Simulation summary

According to GGA-PBEsol, NaIO4 (sodium metaperiodate) (P2_1/c) has a calculated density of 4.58 g/cm3. Measurements on NaIO4 (I41/a) find a density of 4.17 g/cm³.